Calculated properties

Compound	Symmetry	Theory	Result
Sc2Pd4GaAl	P-3m1	r²SCAN	absorption of a small sphere in water (400 to 700 nm) 20 μm²/μm³; absorption of a small sphere in water (700 to 1350 nm) 6.2 μm²/μm³
Mo₁₂Al₃Si	#47	r²SCAN	nearest neighbours (Mo–Mo) 2.44 Å; nearest neighbours (Mo–Si) 2.73 Å; nearest neighbours (Mo–Al) 2.76 Å
Cu₃Te₂S₂	#12	r²SCAN	states at the Fermi level 0.50 per eV per atom
Mn12Zn4CN3	P4/mmm	r²SCAN	formation energy -0.31 eV/atom
Ti3TaRh2	P4/mmm	r²SCAN	states at the Fermi level per eV per atom of its element (Ti 3d) 0.67; states at the Fermi level per eV per atom of its element (Ta 5d) 0.70; states at the Fermi level per eV per atom of its element (Rh 4d) 0.41
CuTiTe₂	#11	r²SCAN	elastic constant (C46) -1.9 GPa
CH₄O₇P₂Pu	#2	HSE06	computed band gap 3.28 eV
CsV₂WO₈	#164	r²SCAN+U	plasma frequency 1.48 eV; rms Fermi velocity 3.82 ×10⁵ m/s; resistivity times mean free path 86.9 ×10⁻¹⁶ Ω m²; lowest plasma frequency 0.14 eV; highest plasma frequency 1.81 eV; resistivity times mean free path along best axis 58.1 ×10⁻¹⁶ Ω m²